Simulation summary

| crystal | space group | case | theory | remark | result |
|---|---|---|---|---|---|
| Cu | Fm-3m | interstitial F at the dislocation whose line lies at 60° to its 1/2⟨110⟩ Burgers vector, b = 1/2⟨110⟩, ξ ∥ ⟨110⟩, (111) glide plane, defect repeated periodically every 7.6 Å along the line | RPBE on PBEsol geometries | the same calculation in r2SCAN missed its lab check | segregation energy to the dislocation, sign chosen so that positive means attraction 1.00 eV |
| Si | Fd-3m | B on an interstitial site at the 90° Lomer dislocation, Burgers vector 1/2⟨110⟩, line along ⟨110⟩, glide plane (001), core structure: 5/7 ring, one defect per 15.4 Å of line | dielectric-dependent r2SCAN hybrid on r2SCAN geometries | the same calculation in r2SCAN missed its lab check; the crystal between the cell's cores is strongly sheared | dislocation binding energy with the Fermi level at the middle of the band gap, positive if attractive, defect charge +1 in the bulk and -1 at the dislocation core 1.77 eV |
| GaN | P6$_{3}$mc | substitutional Ge on the Ga site at a pure-screw threading dislocation (b = c), Burgers vector b = [0001], ξ ∥ [0001], most stable core structure found, defect spacing of 10.4 Å along the dislocation line | r²SCAN | this method missed its lab check in Si | E$_{b}$ to the dislocation (q = +1, E$_{b}$ > 0 attractive) 0.79 eV |
| GaAs | F-43m | Ga-site Zn at the 30° As-core Shockley partial, Burgers vector 1/6⟨112⟩, line along ⟨110⟩, glide plane (111), core structure: glide set, with its core atoms paired along the line, one defect per 16.0 Å of line | dielectric-dependent r2SCAN hybrid on r2SCAN geometries | the same calculation in r2SCAN missed its lab check in Si; includes the potential of a charged line, which depends on the cell | E$_{b}$ to the dislocation (q = -1, E$_{b}$ > 0 attractive) 0.37 eV |